Within rev-vdW-DF2 with spin-orbit coupling, a 5-layer stack of BN in Ab Bc Cb Ac Ca stacking (sites lettered from the bottom, anions in capitals) (remark: not checked against measurements) is found to have a CBM at M vs. vacuum (top surface) of -1.942 eV, a CBM weight on layer 1 from the bottom of 8 %, a CBM weight on layer 2 from the bottom of 37 %, a CBM weight on layer 3 from the bottom of 39 %, a CBM weight on layer 4 from the bottom of 14 % and a CBM weight on layer 5 from the bottom of 2 %.